Computed values

Compound & System & Method & Remark & Dopant solution energy (bixbyite Y2O3 consumed, monoclinic HfO2 formed) [eV per Y] \\
\hline
unsupported 6-cation-layer (111) slab cleaved from ferroelectric o-Hf0.5Zr0.5O2 (Pca21) & polar axis ∥ c, Hf–Zr alternating planes, 1×2 cell, 2(OH⁻ on +P face + H⁺ on −P face), 2 Y on Hf and 1 V_O per 91 Å² cell, dopants away from both surfaces in the middle layers & LDA on r²SCAN+rVV10 geometries & not checked against measurements & 0.570 \\